First-principles data

Pt3Hf2(001) (I4/mmm, no. 139), 21.8 Å film / N12 / density of states within about 0.2 eV of the Fermi energy: 0.681 states/eV per atom
IrSrGe3 (I4mm, no. 107), V_Ir^{×} defect, 25-atom cell / DFT (PBEsol) / density of states within about 0.4 eV of the Fermi energy: 0.370 states/eV per atom
erbium oxyselenide(11-20) (P-3m1, no. 164), 3.7 Å film / DFT (PBEsol) / mean nearest-neighbour distance: 2.246 Å / geometric slab thickness excluding atomic radii: 2.236 Å / shortest interatomic distance d_min: 2.082 Å
NbVSb4 (Cm) / PBEsol+DMFT / largest screened d-shell local moment in the paramagnetic phase: 0.197 μ_B / highest instantaneous on-site magnetic moment of the d electrons: 1.964 μ_B / mass enhancement m*/m: 1.207
double perovskite barium lutetium tantalate, La_Ba defect, 1 in 8 / DFT (PBEsol) (remark: doubtful) / substitutional energy: 1.00 eV
CuAg8(0001) (R-3, no. 148), 13.8 Å film / r2SCAN+SOC / density of states within about 0.2 eV of the Fermi energy: 0.308 states/eV per atom
GaRu2Sc3 (P4/mmm, no. 123) / DFT (PBEsol) / stiffness matrix element C33: 169.3 GPa / stiffness matrix element C44: 61.37 GPa / isotropic Poisson ratio (VRH): 0.290 / speed of sound (longitudinal, polycrystalline): 5.544 km s⁻¹ / transverse sound velocity v_t of the polycrystalline aggregate: 3.015 km s⁻¹ / Debye temperature from elastic constants: 391.5 K
Hf4O (Pm-3m) / HISS / density of states within about 0.4 eV of the Fermi energy: 0.443 states/eV per atom